## CuIn (space group I4/m), (100) surface, 4.7 Å film
r²SCAN results
electron work function: 4.24 eV

## Y2RhAl4Ge2 (space group I4/mmm), (100) surface, 6.2 Å film
HSE results
electron work function: 4.13 eV

## Ti4IrRh(101) surface (space group #123), 8.7 Å film
optB88-vdW results
electron work function: 2.89 eV

## VW8(110) surface (space group #139), 6.6 Å film
r²SCAN results
electron work function: 4.92 eV

## VPt4Pd2 (space group C2/m), (110) surface, 7.0 Å film
r²SCAN results
electron work function: 5.08 eV

## Ti2SiAsTe2 (space group P-4m2), sheet, 1 layer
HSE06+D3(BJ) results
remark: doubtful
electron work function: 4.76 eV

## Ca2LaCu(110) surface (space group #99), 10.2 Å film
GGA-PBEsol results
electron work function: 2.87 eV

## SrAu4ZnIn, (100)-cut slab, about 7 Å thick, with Ag for the outermost Au
GGA-PBEsol results
electron work function: 4.09 eV

## TaAlSi (space group P3212), (0001) surface, 9.0 Å film
GGA-PBEsol results
electron work function: 4.10 eV

## PdCu2(001) surface (space group #139), 17.8 Å film
LDA results
electron work function: 4.79 eV

## Pt3PdNi4(110) surface (space group #99), 9.5 Å film
HSE results
remark: doubtful
electron work function: 4.81 eV

## LaPt2B2C(100) surface (space group #139), 9.6 Å film
r²SCAN results
electron work function: 4.16 eV